orthorhombic Ti₂TaNbAl₁₂ intermetallic (Pmmm), uniaxial strain ∥ [100]: +2%, transverse dimensions constant by SevenNet-l3i5 (machine-learned potential) -> total energy per atom referenced to zero strain 3.143 meV/atom, σ (uniaxial, tension positive) 3.115 GPa
trigonal Zn₂Cd₄S₅Te (P3m1) by r2SCAN+D3(BJ) -> C13 43.43 GPa, C33 105.8 GPa, C44 16.11 GPa
trigonal BiSbTe₃ (P3m1), under an applied pressure of 0.5 GPa by r2SCAN+D3(BJ) -> ΔV/V0 -1.607 %
MgHgS2 (R3m) by PBEsol -> elastic-constant Debye temperature TD 211.5 K
monoclinic Nb₅VN₃ (niobium vanadium nitride) (Cm), -1.5% (001) biaxial strain by PBE -> theoretical band-gap energy 0.00 eV
trigonal MnPtSe₂ (manganese platinum selenide) (P-3m1) by PBE -> average DOS within approximately ±0.4 eV of the Fermi level 0.662 states/eV per atom, highest spin magnetic moment among all atomic sites 3.732 μ_B
cubic perovskite yttrium orthoaluminate, under an applied pressure of 5 GPa by r2SCAN -> hole effective mass (harmonic mean over directions) 0.748 mₑ
Cd2SSe (R-3m) by PBE -> mass density 6.260 g/cm3, mean NN distance 2.796 Å, cell parameter a 3.976 Å, c lattice constant 19.52 Å, average of the 6 shortest interatomic distances from the Cd site 2.814 Å